Ta2NbSi (Ama2) by DFT (PBEsol) → cell parameter a 5.100 Å, lattice constant b 7.146 Å, length of lattice vector c 7.146 Å, crystallographic density Dx 12.32 g/cm³, mean NN distance 2.597 Å
Re3SnGe2 (P6/mmm) by DFT (r2SCAN) (remark: doubtful) → electronic DOS in a window of about ±0.2 eV centered on the Fermi energy 0.768 states/eV per atom
La2CuSi3 (P-6m2) by DFT (PBEsol) → phonon-limited basal-plane resistivity at 300 K 29.67 μΩ·cm, c-axis ρe-ph at 300 K 228.3 μΩ·cm, electron mean free path at 300 K 4.609 nm
ordered Zr0.5Ti0.5TaSi (I4mm) by r2SCAN+SOC → theoretical energy band gap 0.00 eV
CuAlSeS (Pm) by optB88-vdW → mixing enthalpy with respect to P42/m CuAlSe2 and P42/m CuAlS2 1.286 meV atom⁻¹
calcium metaniobate (C2/m), +0.5% biaxial strain in the (001) plane by vdW-DF → theoretical smallest direct gap 3.540 eV
RbY2InS4 (P-6m2) by DFT-LDA (remark: without LO-TO splitting) → highest-frequency Γ mode without LO–TO splitting 315 cm⁻¹
15R-SiC (R3m), at 5 GPa by DFT (r2SCAN) → cell parameter a 3.057 Å, length of lattice vector c 37.51 Å, crystallographic density Dx 3.291 g/cm³, mean NN distance 1.872 Å, minimum first-shell distance around Si 1.870 Å, maximum distance from Si to its first-shell neighbors 1.881 Å; vs experimental value: SiC (15R, R3m) at ambient pressure: a = 3.08, c = 37.801 Å, density = 3.21 g/cm³